Calculated properties

HfLa2N [Immm] by PET-OMat-S (machine-learned potential) → energy of formation -0.70 eV per atom
Ti6O [P-31m] by HSE06 → energy of formation -0.86 eV per atom
Co2SnGe2 [P-3m1] by MS-B86bl → energy of formation -0.07 eV per atom
HMg2N [R-3m] by r2SCAN → energy of formation -0.68 eV per atom
Ti3N4 (titanium(IV) nitride) [C2/m] by PBEsol (remark: doubtful: two programs disagree under PBEsol) → energy of formation -1.58 eV per atom
InO3Sc [Pnma] by PBEsol → energy of formation -2.50 eV per atom
CuSeO3 [P21/m] by r2SCAN (remark: doubtful) → energy of formation -0.50 eV per atom [experiment: CuSeO3 (orthorhombic, Pbca): formation enthalpy = -431.5 kJ/mol (298 K)]
Co3Ga2Ge [Cmmm] by r2SCAN+rVV10 → energy of formation -0.15 eV per atom